Computed values

WSn3S5Se3 [Cm] by r2SCAN-L -> near-Fermi-level density of states (DOS, window half-width ≈ 0.4 eV) 0.405 states/eV per atom
Cu3Sn [P63/mmc] by LAK -> near-Fermi-level density of states (DOS, window half-width ≈ 0.4 eV) 0.251 states/eV per atom
ScHf2ZrN4 [P2/m], neutral zirconium-site vacancy (VZr), supercell size: 32 atoms by r2SCAN+SOC -> near-Fermi-level density of states (DOS, window half-width ≈ 0.4 eV) 0.227 states/eV per atom
Ti3MnRh2 [P4/mmm], neutral titanium-on-manganese antisite (TiMn), supercell size: 24 atoms by GGA-PBEsol -> near-Fermi-level density of states (DOS, window half-width ≈ 0.4 eV) 0.852 states/eV per atom
Nb2V3Al [P63/mmc] by GGA-PBEsol -> near-Fermi-level density of states (DOS, window half-width ≈ 0.4 eV) 1.050 states/eV per atom
Ba2Sr2Pd [P4/mmm], neutral interstitial nitrogen (N_i), supercell size: 30 atoms by LDA -> near-Fermi-level density of states (DOS, window half-width ≈ 0.4 eV) 0.650 states/eV per atom
Hf3Ti2NbCoSb2 [Amm2] by HSE12s -> near-Fermi-level density of states (DOS, window half-width ≈ 0.4 eV) 0.498 states/eV per atom, Hf3Ti3CoSb2–Hf3Nb3CoSb2 mixing energy (P-62m endmembers as reference) -4.016 meV/atom
La2NTe [Cccm], neutral nitrogen-site vacancy (VN), supercell size: 32 atoms by r2SCAN+D3(BJ)-ATM -> near-Fermi-level density of states (DOS, window half-width ≈ 0.4 eV) 0.588 states/eV per atom
SnGe3 [I-42d] by MS-B86bl -> near-Fermi-level density of states (DOS, window half-width ≈ 0.4 eV) 0.046 states/eV per atom
Sr2Zn4AlGe3 [P-4m2], neutral germanium-site vacancy (VGe) (4-fold site), supercell size: 30 atoms by GGA-PBEsol -> near-Fermi-level density of states (DOS, window half-width ≈ 0.4 eV) 0.258 states/eV per atom
Sr2Rh4NiSb3 [P-4m2], neutral strontium-site vacancy (VSr), supercell size: 30 atoms by HSEsol -> near-Fermi-level density of states (DOS, window half-width ≈ 0.4 eV) 0.491 states/eV per atom, near-E_F spin polarization -5.26 %, maximum atom-resolved spin moment 1.116 μ_B
Au5AgSb [P4/mmm] by vdW-DF2 -> near-Fermi-level density of states (DOS, window half-width ≈ 0.4 eV) 0.348 states/eV per atom
GaAlBi2 [R3m], substitutional antimony on the bismuth site (SbBi) (next to 3 Al and 1 Ga), substitution level 1/14 by HSE -> near-Fermi-level density of states (DOS, window half-width ≈ 0.4 eV) 0.049 states/eV per atom
SrMgAu2Ga2 [P-3m1], substitutional indium on the magnesium site (InMg), substitution level 1/9 by GGA-PBEsol -> near-Fermi-level density of states (DOS, window half-width ≈ 0.4 eV) 0.389 states/eV per atom
NbV3O8 [C2/m] by GGA-PBEsol -> near-Fermi-level density of states (DOS, window half-width ≈ 0.4 eV) 0.502 states/eV per atom, near-E_F spin polarization 10.70 %, maximum atom-resolved spin moment 1.580 μ_B
Cu6Zn5Al [Cmmm] by r2SCAN+rVV10 -> near-Fermi-level density of states (DOS, window half-width ≈ 0.4 eV) 0.221 states/eV per atom
CaLaCo4P4 [P4/mmm], neutral Ca vacancy, 40-atom cell by HSE -> near-Fermi-level density of states (DOS, window half-width ≈ 0.4 eV) 0.377 states/eV per atom, near-E_F spin polarization 4.16 %, total spin magnetic moment of the cell 14.73 μ_B, maximum atom-resolved spin moment 0.979 μ_B
CoCu3Al4 [P4/mmm], substitutional zinc on the aluminum site (ZnAl) (next to 6 Al and 8 Cu), substitution level 1/16 by GGA-PBEsol -> near-Fermi-level density of states (DOS, window half-width ≈ 0.4 eV) 0.297 states/eV per atom, near-E_F spin polarization -5.95 %, total spin magnetic moment of the cell 1.736 μ_B, maximum atom-resolved spin moment 0.476 μ_B
Zr3Ga5 [Cmcm], substitutional lithium on the gallium site (LiGa) (site 1 of 3), substitution level 1/20 by HSE -> near-Fermi-level density of states (DOS, window half-width ≈ 0.4 eV) 0.322 states/eV per atom
MgLaSc2Pd4 [R-3m], Hf substituting for Sc, 1 in 8 by HSE -> near-Fermi-level density of states (DOS, window half-width ≈ 0.4 eV) 0.541 states/eV per atom
SrNiCu2 [R3m], neutral Cu vacancy (site 1 of 2), 32-atom cell by HSE -> near-Fermi-level density of states (DOS, window half-width ≈ 0.4 eV) 0.350 states/eV per atom
Pb2TiNbO6 [Fm-3m], substitutional indium on the lead site (InPb), substitution level 1/8 by SCAN+rVV10 (remark: doubtful) -> near-Fermi-level density of states (DOS, window half-width ≈ 0.4 eV) 0.214 states/eV per atom
Y2Sb [Pnma] by GGA-PBEsol -> near-Fermi-level density of states (DOS, window half-width ≈ 0.4 eV) 1.175 states/eV per atom
BaMnFeP2 [I-4m2] by LDA -> near-Fermi-level density of states (DOS, window half-width ≈ 0.4 eV) 0.941 states/eV per atom, near-E_F spin polarization -17.70 %, maximum atom-resolved spin moment 0.415 μ_B